DFT results

hydroxylated ($\bar{1}$11) surface of monoclinic HfO$_{2}$ with 2.3 terminal and 2.3 bridging OH groups per nm², C atom (bonded to 3 H and C; one of 2 alike) of intact adsorbed Hf(MeCp)2Me(OMe), coverage 0.76 per nm² by HSE06 ΔSCF on r2SCAN+rVV10 geometries (remark: not checked against measurements) => core-level C 1s binding-energy shift (relative to C bonded to 3 H and C in gaseous Hf(MeCp)2Me(OMe)) -0.63 eV